Computed values

1. (101) surface of α-cristobalite SiO2 with 4.9 Q³ silanols/nm², band of the Si-O stretch of OH bonded to Si (mixed with the motion of the slab's own bonds; one mode per cell) at the reacting site after the step O-HfBr3* + H2S → O-HfBr2(SH)* + HBr (earlier: HfBr4 binds at O-H and loses Br as HBr), 1.6 nm² per periodic cell: GGA-PBEsol (remark: not checked against measurements; the product may have lower forms; rough, from few k-points) IIR per cell (in-plane, x + y) 170 km/mol
2. near-interface Sn_Ga in an a-HfO2/a-InGa3Zn2O8 stack, 0.4 Å from interface 2 in a-InGa3Zn2O8, coordinated by 4 O: HISS (remark: one site in one model; a metastable level in HSE06; the glass itself may hold the carrier; not converged with the cell's size; the same calculation in HSE06 missed its lab check) 0/-1 CTL referenced to the VBM of amorphous InGa3Zn2O8 3.52 eV
3. V-doped 2H-MoTe2 (P63/mmc) with 3.12% of Mo sites substituted (4.1×10²⁰ cm⁻³), bulk layered compound, periodic impurities in the neutral charge state, lattice vectors from r2SCAN+rVV10 before doping, SOC off: LAK on r2SCAN+rVV10 geometries (remark: the same calculation in HSE06 missed its lab check) optical effective mass m*_opt (undoped host, rigid bands, same hole concentration) 1.14 m₀, unscreened plasma energy of the undoped host in the rigid-band approximation at the same hole concentration 0.700 eV
4. 2-atom Ti cluster on TiN(111) terminated by a complete NH layer at the positions of the next N layer, putative ground state, reactive adsorption included: GGA-PBEsol (remark: the same calculation in r2SCAN+rVV10 missed its lab check; it reacts with the surface, and a lower structure may well be missing; an idealized termination) energy gain per atom on clustering of isolated adatoms (positive if clustering is favourable) 0.02 eV, formation energy per metal atom (reference: bulk metal) -0.98 eV
5. bilayer of SnSSe (S-Sn-Se from the bottom) on GaSe in AbbA AbC stacking, stacking written from the bottom layer up, anion sites capitalized, lattice mismatch fully accommodated by strain: optB86b-vdW (remark: not checked against measurements) electrostatic potential offset between vacuum plateaus (top minus bottom) 266.6 mV
6. amorphous In-Ga oxide (In:Ga = 1:2), Ga atom (bonded to 4 O at 1.85 to 1.88 Å), defect-free, quenched sample 8: HSE06 on r2SCAN geometries (remark: such values missed their lab check; a learned potential made the glass) C_Q (e²qQ/h) of ⁷¹Ga 12.6 MHz
7. Ge(111) with a monolayer of F (one on each outermost Ge atom), etch step (*Ge)GeF3 + H2O(g) → *GeH + GeF3(OH)(g) (H2O breaking the last Ge-Ge back bond; once the site has reacted with 2 F2), A_cell = 1.25 nm²: rev-vdW-DF2//r2SCAN+rVV10 (remark: r2SCAN+rVV10 missed its lab check on barriers; a higher saddle may lie on the way; an adsorbed atom starts beneath the surface; other bonds change too) activation barrier relative to the adsorbed reactants 0.84 eV, transition-state energy relative to the separated reactants 0.16 eV, effective barrier (largest energy rise from an earlier to a later state along the pathway, including desorption) 0.84 eV
8. entrance-channel complex of the gas-phase Ga(C2H5)3 + CH3 → Ga(C2H4)(C2H5)2 + CH4 abstraction, total electron spin 1/2: r2SCAN-D4//ωB97X-D3(BJ) (remark: not checked against measurements) ΔH_298 with respect to the isolated reactants -24.8 kJ mol⁻¹
9. corundum (alumina), tantalum at the aluminum position (TaAl), charge -3, spin 1/2, about C1 symmetry, nucleus: Ta with 6 O at 2.10 to 2.24 Å, part of the defect and with the most spin: HSE06 (remark: transition-metal guests' couplings missed their lab check; this charge is never the stable one; much of the isotropic part may be the PAW potential's error; the PAW potential made test molecules' isotropic parts too large; the orbital term is left out, and may be large; the isotropic part lacks core polarization; in a test radical the isotropic part was over 25% off the all-electron value) tantalum-181 hyperfine A-tensor principal value closest to zero -130 MHz, intermediate-magnitude principal value of the ¹⁸¹Ta hyperfine coupling tensor -135 MHz, principal ¹⁸¹Ta hyperfine coupling constant (largest in magnitude) -289 MHz
10. Si2H6* → SiH3SiH2* + H* on NiSi(111) (Ni/Si-terminated) with 1.3 nm⁻² of preadsorbed N,N'-diisopropylacetamidinate, 1.54 nm² cell, iPr-amd: N,N'-diisopropylacetamidinate: harmonic transition-state theory on optB88-vdW//rev-vdW-DF2 (remark: the same calculation in rev-vdW-DF2 missed its lab check on clean surfaces' barriers; the layer rearranges into a higher form than its reference, and a lower one may exist; the barrier may be far too high, as the top wasn't joined to the reactant; no saddle, as the path falls straight to the products) log₁₀(k_−1/s⁻¹), reverse step, per site with θ = 1 for each reacting adsorbate, T = 300 °C -1.7
11. Mo (Im-3m), Cu-Cl pair (Cu on Mo's site and Cl on Mo's site), 108-site supercell, 2.87 Å apart, on lattice sites 3.15 Å apart, sharing 4 host neighbours: r²SCAN minimum Cl-Mo distance 2.47 Å, offset Δr(Cl) from the lattice site 0.49 Å
12. non-crystalline In-Zn oxide of metal composition In:Zn = 1:2, O atom (bonded to 1 In and 2 Zn; 2.53 Å from the defect) at an O vacancy with two H 4.1 and 4.2 Å away (charge 0; as two H on metals; the missing O was bonded to 4 In; the metals nearest to the vacant site are In at 2.3 Å, In at 2.6 Å, In at 2.6 Å, In at 2.8 Å and Zn at 3.0 Å): LAK on r2SCAN geometries (remark: such values missed their lab check; a learned potential made the glass) ¹⁷O quadrupolar coupling constant C_Q 3.87 MHz
13. adsorbed NbCl5 on clean CoSi2(111) with a Si–Co–Si triple layer as the outermost layer, adsorbed without dissociation, 0.91/nm²: vdW-DF2 (remark: not checked against measurements; partly dissociated, with a bond stretched by over 18%; at best metastable, as a reacted form is lower in r2SCAN+rVV10) adsorbate binding energy Eb (more negative = stronger binding) 0.18 eV
14. a 5-atom Mg cluster on bare monoclinic HfO2(-111), unreacted with the surface: r2SCAN+rVV10 (remark: this method missed its lab check) energy difference between heaped or upright and flat-lying structures (former minus latter) 0.04 eV
15. molybdenite (molybdenum disulfide) (P6_3/mmc), oxygen at the sulfur position adjacent to fluorine at the sulfur position (OS–FS), 2H polytype, at the measured lattice, charge -1, Cs symmetry, local vibrational mode: the highest of 4: r²SCAN ν_harm(¹⁸O) − ν_harm(¹⁶O) for isotopic substitution of the defect O -22.0 cm^-1
16. Si dangling bond with three O back-bonds plus an added Br atom near the interface between SiO2 and Si(110), at a depth of 4.3 Å in amorphous SiO2 from interface 2: HSE06 (remark: one site in one model; the site was built around H, so may be tight; a lower structure may be missing; not checked against measurements) E(products) − E(reactants) for passivation by atom exchange with molecular Br2, with εF at silicon midgap -2.35 eV, energy change on passivation by HBr, giving off 1/2 H2, with the Fermi level at the centre of the silicon band gap (negative if energy is released) -1.80 eV
17. splitting of surface-bound C2H6 into 2 surface-bound CH3 fragments on silicon-terminated Mo5Si3(110): optB88-vdW//rev-vdW-DF2 (remark: not checked against measurements) reaction energy with each species adsorbed separately -0.18 eV
18. reaction Pt(CH3)2(CO)2* → Pt(CH2)(CH3)(CO)2* + H* on Si-terminated PtSi(011) (axes b < a < c) precovered with 2.5 H per nm², slab cell with a surface area of 1.58 nm²: r2SCAN+rVV10//rev-vdW-DF2 (remark: the same calculation in rev-vdW-DF2 missed its lab check on clean surfaces' barriers; it may split as it lands) ETS − EIS, with the adsorbed reactant as initial state 1.32 eV
19. carbon (Fd-3m), substitutional molybdenum (MoC), charge +1, spin 1/2, about C2v symmetry, nucleus: C with 4 C at 1.54 to 1.56 Å, 2.94 Å from the atom with the most spin, mean of 4 alike: DD-PBE0 on HSE06 geometries ¹³C Fermi contact term a 0.99 MHz, ¹³C anisotropic hyperfine parameter b (A∥ = a + 2b) 0.77 MHz, Voronoi spin population of the atom 0.002 electrons
20. tetragonal PbTiO3:N (N_O at a head-to-tail 90° DW, wall plane (101)), defect charge -1, position (0.5, 0, 0.5) in the cell of the nonpolar reference structure, wall area per defect 89 Å²: LDA on r2SCAN+rVV10 geometries (remark: not checked against measurements; the periodic cell distorts the wall's potential step; uncorrected for its images' field, which can attract the wall) defect–wall interaction energy, with attraction counted as positive 0.054 eV, magnitude of the energy change of the defect from one domain to the other 0.002 eV
21. H_i near the a-SiO2/1L-MoS2 interface, d = 7.7 Å from interface 2 into a-SiO2, bonding: 1 O (q = +1), 1 Si (q = -1): HSE06+D3(BJ) (remark: one site in one model; a metastable level; this method missed its lab check) trap energy above the valence band of 1L MoS2, 0/-1 transition 1.38 eV, trap depth ε(0/-1) below the monolayer MoS2 CBM 0.74 eV, 0/-1 CTL referenced to the VBM of amorphous SiO2 4.11 eV, Ec − E(0/-1), amorphous SiO2 3.36 eV
22. the reaction HBr* → Br* + H* on Si-terminated tetragonal WSi2(112) precovered with 6.4 Br per nm², 1.24 nm² cell: harmonic transition-state theory on RPBE//rev-vdW-DF2 (remark: the layer has a lower arrangement that the search missed; the surface itself rearranges) log10(reaction probability per collision from the gas) at 300 °C, site blocking by the layer ignored -11.1
23. otherwise adsorbate-free AlN(10-10) surface, reaction H2O(g) + Cl* → OH* + HCl(g) (exchange with a surface group; the molecule's H atom bonds to the surface group's Cl atom, and the rest of the molecule stays on the surface) at a surface Al atom, with an H-terminated N neighbour, 1.23 nm² supercell: r2SCAN+rVV10 (remark: not checked against measurements; a barrierless path may exist; the saddle may be that of another motion) activation barrier relative to the adsorbed state 0.28 eV, transition-state energy relative to the separated reactants 0.26 eV, Ea,rev (from adsorbed products) 0.41 eV, overall reaction barrier, maximum energy rise from any state to a subsequent state, including product desorption 0.81 eV
24. monoclinic zirconia, hydrogen in an interstitial position adjacent to aluminum at the zirconium position (H_{i}–Al_{Zr}), charge +1, spin 1/2, about C1 symmetry, nucleus: O with 1 Al at 1.96 Å and 3 Zr at 2.14 to 2.34 Å, 2.7 Å from the atom with the most spin: HSE06 (remark: a lower, rearranged state exists) Fermi contact hyperfine coupling a_iso of ¹⁷O -3.80 MHz, uniaxial hyperfine constant b of the oxygen-17 nucleus (A∥ = a + 2b) -4.68 MHz, ¹⁷O quadrupolar coupling constant CQ 1.11 MHz, quadrupole asymmetry parameter 0.84, Voronoi spin population of the atom 0.024 electrons, s-orbital spin population in the atom's PAW sphere 0.001 electrons